Crystal  Symmetry  System  Method  Remark  Calculated bandgap energy [eV]  experiment
V5Cr3  P4/mmm  -  HSE12s  -  0.00  -
L12 FePd3  Pm-3m  -  HSE06  -  0.00  band gap 0 eV (a metal, no gap)
(11-20)-oriented La3P2S surface  #164  t_film = 10.5 Å  HSE06  -  0.00  -
SrO2 (strontium dioxide)  #71  (100) slab, t_film = 10.5 Å  GW (G0W0 from r2SCAN)  doubtful  4.08  -
Ti5MoRu4  P4/mmm  -  HSE06  -  0.00  -
AcCuF6  #166  -  HSE12  -  4.22  -
Sc7Co2S2  Imm2  (010) surface, 6.8 Å film  HSE06  -  0.00  -
(110)-oriented Sc3PdO surface  #63  t_film = 6.4 Å  HSE06  -  0.00  -
ZrNbTaAu2  Cmcm  -  HSE06  -  0.00  -
Ir7NiGe4  C2/m  -  HSEsol  -  0.00  -
(001)-oriented BiGaO3 surface  #14  t_film = 15.1 Å  HSE06  -  4.22  -
HfNbWC3  P3m1  -  vdW-DF2  -  0.00  -
(010)-oriented TaRuSi surface  #62  t_film = 3.8 Å  HSE06  -  0.00  bulk TaRuSi (oI36, Ima2): band gap 0 eV (a metal, no gap)
(001)-oriented NiCuTe surface  #129  t_film = 11.5 Å  HSE03  -  0.00  -
(110)-oriented Ir4Pt5 surface  #139  t_film = 11.7 Å  r2SCAN+SOC  -  0.00  -
BiSb2GaTe6  Cm  sheet, 1 layer  HSE03  -  0.74  -
(11-20)-oriented ZrNiCuAl surface  #187  t_film = 4.1 Å  optPBE-vdW  -  0.00  -
Ca5ZnIn4  P4/mmm  (110) surface, 10.7 Å film  HSE06  -  0.00  -
(110)-oriented Zr2PdAl surface  #123  t_film = 10.6 Å  HSE06  -  0.00  -
AuBi  -  (001)-oriented film, ca. 12 Å thick, outermost gold exchanged for palladium  HSE06  -  0.00  -
SrGeF6 (strontium hexafluorogermanate)  #166  -  BEEF-vdW  -  6.08  -
(100)-oriented LaPdSn2 surface  #63  t_film = 6.7 Å  HSE06  -  0.00  -
(11-20)-oriented PrAlH6 surface  #166  t_film = 9.4 Å  HSE06  -  2.97  -
(11-20)-oriented Ge3Si2C surface  #156  t_film = 7.3 Å  HSE06  -  0.26  -
ordered Cd0.375Zn0.625O  #6  -  mBJ  -  1.60  -
(010)-oriented ordered Cd0.4Zn0.6S surface  #8  t_film = 5.8 Å  HSE06  -  3.13  -
(100)-oriented BaAu2Ga2 surface  #139  t_film = 9.1 Å  HSE06  -  0.00  -
(010)-oriented Ru3CuAl8 surface  #71  t_film = 12.5 Å  HISS  -  0.00  -
NaSrBi  -  (10-10) film, about 7 Å thick (on the ordered crystal's own axes), with Ba for the outermost Sr  LDA  -  0.32  -
NaLiTe  Pnma  (010) surface, 9.1 Å film  rSCAN  -  2.55  -
PtSe2Br2  #12  isolated sheet, 1-layer  evGW0@r2SCAN  -  2.08  -
(110)-oriented Au4Cu surface  #139  t_film = 8.1 Å  EV93  -  0.00  -